Calculated properties

rhombohedral HgZn<sub>4</sub>Te<sub>5</sub> in No. 160 by r2SCAN → theoretical electronic band gap 0.86 eV
orthorhombic SnHfS<sub>3</sub> in No. 62 by PBEsol → effective mass of electrons 0.58 m₀